First-principles data

cesium gadolinium silver selenide (CsGd2Ag3Se5) (No. 63)
functional: r2SCAN+rVV10
rms displacement along one axis at 0 K (Cs): 0.046 Å
rms displacement along one axis at 0 K (Ag): 0.049 Å
rms displacement along one axis at 0 K (Gd): 0.037 Å
rms displacement along one axis at 0 K (Se): 0.043 Å

Cd3BeTe4 (P-43m), electrons
functional: r2SCAN+SOC
Seebeck coefficient at 300 K (doping 1e+18 per cm³): -236 μV/K
Seebeck coefficient at 300 K (doping 1e+19 per cm³): -84 μV/K
Seebeck coefficient at 300 K (doping 1e+20 per cm³): -24 μV/K